compound; space group; theory; mass per unit volume [g/cc]; mean nearest-neighbour distance [angstrom]; a [angstrom]; lattice parameter c [angstrom]; mean bond length between the Ru site and its 10 nearest neighbours [angstrom]
Nb2Ru; I4/mcm; r2SCAN meta-GGA; 9.208; 2.689; 6.183; 5.413; 2.692